Calculated properties

InGaZnO4 (amorphous, quench rate = 270 K/ps), O atom (bonded to 2 In, 1 Ga and 1 Zn; 3.51 Å from the defect) at an O vacancy holding one H (charge +1; as H on metal; the missing O was bonded to 1 In, 1 Ga and 1 Zn; nearest metals Ga at 1.8 Å, Zn at 1.9 Å, In at 2.2 Å, Zn at 3.2 Å and Ga at 3.2 Å) / LAK on r2SCAN geometries (remark: such values missed their lab check; a learned potential made the glass) / ¹⁷O quadrupolar coupling constant C_Q: -1.24 MHz